At the vdW-DF level, LuHBrI in P3m1 (remark: doubtful: it includes the strain energy of another functional's geometry) shows a ΔE relative to the P-3m1 ordered structure (10% unlike pairs) of -0.035 meV atom⁻¹.